Calculated properties

crystal & system & method & remark & mean tilt of the tails from the surface normal [degrees] \\
\hline
bare w-ZnO(10-10) & ordered monolayer of the sulfonic acid C4H10O3S (R-SO3H → RSO3* + H*, R = butyl, H* on a surface anion), 2.39 × 10¹⁴ molecules/cm², 2 per cell & rev-vdW-DF2 & this kind of calculation missed its lab check; such tilts were far too large & 75 \\
clean β-Ga$_{2}$O$_{3}$(010) & ordered monolayer of the carboxylic acid C11H5F17O2 (R-COOH → RCOO* + H*, R = 1H,1H,2H,2H-perfluorodecyl, H* on a surface anion), 2.91 × 10¹⁴ molecules/cm², 2 per cell & rev-vdW-DF2 & this kind of calculation missed its lab check; such tilts were far too large & 44 \\
uncoated RuAl(110) substrate & ordered monolayer of the alcohol C12H26O (R-OH → RO* + ½ H2, R = dodecyl), 5.32 × 10¹⁴ molecules/cm², 2 per cell & rev-vdW-DF2 & this kind of calculation missed its lab check; r2SCAN+rVV10's magnetism here may be an artefact; such tilts were far too large & 24 \\
uncoated TiN(100) substrate & ordered monolayer of the thiol C7H8S (R-SH → RS* + ½ H2, R = benzyl), 3.2 × 10¹⁴ molecules/cm², 2 per cell & rev-vdW-DF2 & this kind of calculation missed its lab check; such tilts were far too large & 53 \\
bare Co(0001) surface & ordered monolayer of the thiol C11H25NS (R-SH → RS* + ½ H2, R = 11-aminoundecyl), 5.44 × 10¹⁴ molecules/cm², 2 per cell & rev-vdW-DF2 & this kind of calculation missed its lab check; such tilts were far too large & 21.5 \\
bare tetragonal SrTiO3(001), TiO2-ended & ordered monolayer of the thiol C18H38S (R-SH → RS* + H*, R = octadecyl, H* on a surface anion), 4.95 × 10¹⁴ molecules/cm², 3 per cell & rev-vdW-DF2 & this kind of calculation missed its lab check; such tilts were far too large; protons moved, so the layer isn't quite the equation's product & 31 \\
pristine (0001) surface of hexagonal La$_{2}$O$_{3}$ & ordered monolayer of C6H6O (R-OH → RO* + H*, R = phenyl, H* on a surface anion), 3.74 × 10¹⁴ molecules/cm², 2 per cell & rev-vdW-DF2 & this kind of calculation missed its lab check; such tilts were far too large; includes a rearrangement of the surface & 30.5 \\
bare Ta(110) & ordered monolayer of the sulfonic acid C8H18O3S (R-SO3H → RSO3* + ½ H2, R = octyl), 3.72 molecules per nm², 2 per cell & rev-vdW-DF2 & this kind of calculation missed its lab check; such tilts were far too large & 47.5 \\